Computed values

A surface Cu atom (bonded to 9 Cu, and to W of the adsorbate; 0.3 Å below the adsorbate-free surface's top heavy atom) beside the adsorbed product of the step WCl5 → WCl4* + Cl* on bare Cu(111) slab (1.14 nm⁻² coverage) was studied in PBEsol ΔSCF on r2SCAN+rVV10 geometries (remark: its lab check passed, but had no case like this; may be in another magnetic state; the product may have lower forms), where its Cu 2p3/2 binding energy (referenced to the Fermi level, calibrated to one measured line) equals 933.09 eV and its Cu 2p3/2 BE shift from the substrate signal equals 0.28 eV.